{"formula": "gaseous Ir(iPr-amd)", "case": "name: (N,N'-diisopropylacetamidinato)iridium", "xc": "PBE0-D3(BJ)//ωB97X-D3(BJ)", "electronic energy of the triplet relative to the singlet [eV]": 0.28}
{"formula": "amorphous TiO2", "case": "one H2O molecule", "xc": "r2SCAN on r2SCAN+rVV10 geometries", "remark": "not checked against measurements; a learned potential made the glass; for the intact gas, which may also react with the glass", "solution energy at the lowest site (from the free gas, negative if bound, median over 5 cells) [eV]": -0.51}
{"formula": "Ce-doped monoclinic HfO2 (P21/c) with 6.25% of cation sites substituted", "case": "epitaxial constraint: polar phase (111), biaxial strain +3%, orientation of lowest energy for this phase, 1 SQS, Hf30Ce2O64", "xc": "r2SCAN+rVV10", "mean Bader charge of Ce [e]": 2.41, "mean Bader charge of Hf [e]": 2.72, "mean Bader charge of O [e]": -1.35}
{"formula": "(110) surface of MgF2", "case": "reaction Mg(CH3)2* → Mg vacancy + Mg(CH3)2(g) at a top Mg atom (originally bonded to 5 F), 1.58 nm² slab cell", "xc": "r2SCAN+rVV10", "remark": "not checked against measurements", "desorption energy of the etch product [eV]": 3.26}
{"formula": "adsorbed Mo(C6H6) on Mo(110) with preadsorbed O at 10.7 atoms/nm²", "case": "slab cell with a surface area of 1.12 nm²", "xc": "r2SCAN+rVV10//rev-vdW-DF2", "remark": "the same calculation in rev-vdW-DF2 missed its lab check on clean surfaces; the layer has a lower arrangement that the search missed", "formation energy (against Mo(s), CH4(g) and H2(g)) [eV]": 6.37}
{"formula": "Si0.5Ge0.5(100)-(2×1), with one Cl on each dimer atom", "case": "etch step (*Ge)(*GeCl)(*Si)SiCl + Cl2(g) → (*GeCl)(*Si)SiCl2 + *GeCl (Cl2 breaking the Si-Ge back bond), 1.22 nm² cell", "xc": "r2SCAN+rVV10", "remark": "one random arrangement of the alloy", "length of the new Si-Cl bond in the product [Å]": 2.08, "length of the new Ge-Cl bond in the product [Å]": 2.25}
{"formula": "amorphous In-Ga oxide (In:Ga = 1:5)", "case": "Ga atom (bonded to 4 O at 1.82 to 1.87 Å) (the lower in coupling of 2 such), defect-free, quenched sample 1", "xc": "DFT-r2SCAN", "remark": "such values missed their lab check; a learned potential made the glass", "quadrupole coupling C_Q of ⁷¹Ga [MHz]": -14.0, "field-gradient asymmetry η": 0.39}
{"formula": "ZrIrSn", "sg": "P-62c", "case": "r2SCAN structure", "xc": "HSE06 + Boltzmann transport with a constant relaxation time", "remark": "the same calculation in r2SCAN missed its lab check on Hall coefficients for a constant mean free path; so anisotropic that a polycrystal's value can lie far from the mean", "ordinary weak-field Hall coefficient at 295 K (negative if electron-like) (field along a) [×10⁻¹⁰ m³/C]": -1.75, "ordinary weak-field Hall coefficient at 295 K (negative if electron-like) (field along c) [×10⁻¹⁰ m³/C]": -11.6, "ordinary weak-field Hall coefficient at 295 K (negative if electron-like) (averaged over directions) [×10⁻¹⁰ m³/C]": -5.02}